First-principles data

SrMg (#221); RPBE + Boltzmann transport with electron-phonon scattering (remark: the same calculation in r2SCAN missed its lab check); electron-phonon resistivity ρe-ph at T = 295 K: 20.3 μΩ·cm; electron mean free path λ at 295 K, from the ρλ product and the phonon-limited resistivity: 7.44 nm
ZrAuGa (#187); r2SCAN + Boltzmann transport with electron-phonon scattering (remark: this method missed its lab check); phonon-limited electrical resistivity along a at 295 K: 45.2 μΩ·cm; ρc(295 K), phonon-limited: 91.2 μΩ·cm; resistivity due to phonon scattering at T = 295 K (1/σ_avg, with σ averaged over directions): 54.4 μΩ·cm; electron mean free path λ at 295 K, from the ρλ product and the phonon-limited resistivity: 7.52 nm